{"formula": "additional tantalum atom in the amorphous Ta36Si14N50 matrix", "case": "inserted into the largest voids, then relaxed, average over sites", "xc": "RPBE on r2SCAN geometries", "remark": "the same calculation in r2SCAN missed its lab check; a learned potential made the glass; the glass settled further at some sites; other atoms move most in some hops; single hops understate the barrier to diffusion", "barrier of the easiest single hop [eV]": 1.99, "solution energy at the easiest hop's saddle (against bulk Ta) [eV]": 1.79}
{"formula": "interstitial H in amorphous In-Zn oxide (In:Zn = 5:1)", "case": "174-atom sample no. 6", "xc": "r²SCAN", "remark": "a learned potential made the glass; the activation energy is too high, to judge by measurements", "long-range migration barrier from the deepest site (charge +1) [eV]": 1.33}
{"formula": "wurtzite ZnO co-doped with Li (16.7% of cation sites) and Sc (16.7% of cation sites)", "case": "fully relaxed, single Zn32Li8Sc8O48 SQS", "xc": "r2SCAN+rVV10", "remark": "not checked against measurements", "lattice constant a [Å]": 3.301, "lattice constant c [Å]": 4.946}
{"formula": "isolated system of one neutral lutetium atom and one neutral osmium atom", "case": "most stable electronic state found, E = 0 for the dissociated atoms", "xc": "scalar-relativistic Hartree-Fock", "remark": "not checked against measurements; lacks spin-orbit coupling, which matters here", "interaction energy (1.8 Å apart) [eV]": 5.379, "interaction energy (2 Å apart) [eV]": 2.084}
{"formula": "monoclinic HfO2", "sg": "P21/c", "case": "vanadium (V, which isn't a vacancy) on Hf's site, net spin 0 μB at charge +1 and 1 μB at charge 0", "xc": "HISS", "remark": "this method missed its lab check", "transition level above valence band (+1/0) [eV]": 1.62, "transition level below conduction band (+1/0) [eV]": 4.96}
{"formula": "aluminum (Al)", "sg": "Fm-3m", "case": "under uniaxial compression along [100], all other stress components relaxed", "xc": "r²SCAN", "stiffness of the softest long-wavelength acoustic wave (at 10% compressive strain) [GPa]": 14.7}
{"formula": "IrAl", "sg": "Pm-3m", "case": "anti-phase boundary on the (110) plane, fault vector 1/2[1-11], laterally relaxed away from the ideal geometry, at 2% biaxial tension in the fault plane", "xc": "r²SCAN", "remark": "rough", "expansion normal to the fault [Å]": 0.21}
{"formula": "amorphous Al2O3 with 7.2 F per nm²", "case": "surface Al atom (bonded to F and 3 O, and to C of the adsorbate; 1.5 Å below the adsorbate-free surface's top heavy atom) beside intact adsorbed GaMe3, coverage 0.90 per nm²", "xc": "PBEsol ΔSCF on r2SCAN+rVV10 geometries", "remark": "its lab check passed, but had no case like this; one small patch, and a learned potential made the glass; the surface is metastable, as it has a lower form; at best metastable, as a reacted form is lower; a bond of the surface opens", "core-level Al 2p3/2 binding-energy shift (relative to the substrate's own line) [eV]": 0.67}
{"formula": "initially bare Cu(111), after adsorbing 1.5 H per nm²", "case": "0.66 nm² cell", "xc": "r2SCAN+rVV10", "mean Bader charge (added H bonded to 3 Cu, in an fcc hollow) [e]": -0.30, "mean H-Cu bond length (added H bonded to 3 Cu, in an fcc hollow) [Å]": 1.728}
{"formula": "amorphous SiO2 with 4.1 OH per nm²", "case": "Si atom (in a molecule with no bond to the surface; bonded to 2 N and 2 C) of intact adsorbed SiMe2(NMe2)2, coverage 0.69 per nm²", "xc": "r2SCAN on r2SCAN+rVV10 geometries", "remark": "one small patch, and a learned potential made the glass; the surface is metastable, as it has a lower form", "Bader charge of Si (ground state) [e]": 2.92, "Bader charge of Si (with the core hole, counting its charge) [e]": 2.41, "adsorbate's gain of Bader electrons with the core hole (which overstates the charge transfer)": 0.08}
{"formula": "In2O3 with an amorphous structure", "case": "O atom (neighbours In at 2.12 Å (which has 4 O), In at 2.16 Å (5 O), In at 2.19 Å (5 O), In at 2.55 Å (5 O); 2.62 Å from the defect) at interstitial H (charge -1; as H on metal; nearest metals In at 1.8 Å, In at 2.0 Å, In at 2.8 Å, In at 3.2 Å and In at 3.3 Å)", "xc": "r2SCAN ΔSCF", "remark": "not checked against measurements; a learned potential made the glass; usually not the lowest form at this charge; without the cell's charged background, about 0.2 eV higher per unit of positive charge", "core-level O 1s binding-energy shift (relative to its element's mean in the defect-free film) [eV]": -0.21}
{"formula": "gaseous GeH3F", "case": "name: fluorogermane", "xc": "ωB97M-V without VV10//ωB97X-D3(BJ)", "dipole moment [D]": 2.26}
{"formula": "one Sn atom on free-standing 1L 1H-MoS2 with a 21.8°-misoriented 5-7 tilt boundary with Mo-Mo bonds", "xc": "HSE06+rVV10 on r2SCAN+rVV10 geometries", "remark": "not checked against measurements", "barrier to pass through the sheet from where it lands [eV]": 2.53}
{"formula": "reaction Cu(hfac)2* → Cu(hfac)* + hfac* on Al-terminated θ-CuAl2(001) precovered with 2.7 C2H5 per nm²", "case": "1.83 nm² cell, hfac: hexafluoroacetylacetonate", "xc": "r2SCAN+rVV10//rev-vdW-DF2", "remark": "the same calculation in rev-vdW-DF2 missed its lab check on clean surfaces' barriers; the surface itself rearranges; DFT didn't follow the whole path", "energy of the transition state relative to the gas-phase reactant [eV]": -5.82}
{"formula": "CHCCHCHCO(a) → CCHCHCO(a) + CH(a) on the molybdenum (110) surface", "xc": "r2SCAN+rVV10//rev-vdW-DF2", "remark": "not checked against measurements", "reaction energy (each species adsorbed separately) [eV]": -0.27}
{"formula": "electron-attachment-induced fragmentation of vapor-phase GeH4 into GeH3⁻ and neutral H", "xc": "r2SCAN-D4//ωB97X-D3(BJ)", "remark": "not checked against measurements", "thermochemical threshold energy at 0 K [eV]": 1.90}
{"formula": "bare Si(100) in the p(2×2) buckled-dimer reconstruction", "case": "Cl atom (in Cl3Hf; bonded to Hf; one of 3 alike) of the adsorbed product of the step HfCl4 → HfCl3* + Cl*, adsorbate coverage of 0.85 per nm²", "xc": "HSE06 ΔSCF on r2SCAN+rVV10 geometries", "remark": "its lab check passed, but had no case like this; the product may have lower forms", "core-level Cl 2p3/2 binding energy (from the vacuum level of the adsorbate-free surface, calibrated to one measured line) [eV]": 203.53}
{"formula": "the reaction Al(CH3)2Cl* + TaI5* → Al(CH3)2ClI* + TaI4* on Al-terminated Al3Ta(110)", "xc": "RPBE//rev-vdW-DF2", "remark": "close to its periodic image, so may depend on the cell's size; further bonds break past the saddle", "activation barrier from the separately adsorbed reactants [eV]": 1.20}
{"formula": "aqueous deprotonation HSO4⁻ → SO4²⁻ + H⁺", "case": "ligand, in any protonation state: sulfate", "xc": "ωB97M-V/SMD//B3LYP-D4 with 12 explicit outer waters", "remark": "the method's mean absolute error on like measurements is 1.1 log units", "pKa at 25 °C": 2.5, "standard Gibbs energy of reaction at 25 °C [kJ/mol]": 14.0}
{"formula": "the gas-phase ion-pair formation e⁻ + SiF2Cl → SiFCl⁺ + F⁻ + e⁻", "xc": "B2GP-PLYP-D3(BJ)//ωB97X-D3(BJ)", "remark": "not checked against measurements", "thermochemical threshold energy at 0 K [eV]": 11.24}
{"formula": "gaseous InEt2Cl⁺", "case": "doublet, cation of: chlorodiethylindium", "xc": "ωB97X-D3(BJ)", "shortest In-C distance (center to ligand) [Å]": 2.124, "longest In-C distance (center to ligand) [Å]": 2.460, "In-Cl distance [Å]": 2.253, "C-In-C angle [degrees]": 105, "smallest C-In-Cl angle [degrees]": 102, "largest C-In-Cl angle [degrees]": 154}
{"formula": "short-circuited NiSi2/o-HfO2/NiSi2 heterostructure (polar Pca2_1 phase, Ni-terminated electrodes, all layers (001)-oriented)", "case": "film thickness 8 cation planes, fluorite-structured NiSi2 strained in-plane to match the film, atomically sharp interfaces, single-domain state, P measured from cubic fluorite", "xc": "r2SCAN+rVV10", "remark": "this method missed its lab check; the electrode is strained by up to 6.7%; includes any change in the interface's bonding", "change in the electron barrier on polarization switching (pointing away from the electrode minus toward it) [eV]": -0.11, "change in the electron barrier on polarization switching (pointing away from the electrode minus toward it, scaled to a thick film) [eV]": -0.10, "effective screening length [Å]": -0.008}
{"formula": "(100)-oriented LiF surface", "case": "reaction Li* + F* + SiCl4(g) → Li vacancy + LiCl(g) + SiFCl3(g) at a top Li atom (originally bonded to 5 F), A = 1.18 nm² per surface cell", "xc": "r2SCAN+rVV10", "remark": "this method missed its lab check on which materials etch", "overall reaction energy per atom removed [eV]": 3.25}
{"formula": "hydrolytic cleavage of the Ge-Ge bond of Ge(GeH3)3-GeH3 in liquid water (cluster model for Ge)", "case": "direct mechanism in pure water, no adduct, 3 extra explicit H2O", "xc": "PBE0-D3(BJ)/SMD//B3LYP-D4", "remark": "this method missed its lab check; rough, as its top isn't a saddle; ωB97M-V's barriers for Ge and SiGe are far above those from measured etch rates", "Gibbs energy barrier at 25 °C (largest rise from the reactants or any minimum reached first) [kJ/mol]": 187.8, "log10 of the Eyring rate per bond in s⁻¹ (25 °C, in pure water)": -20.1}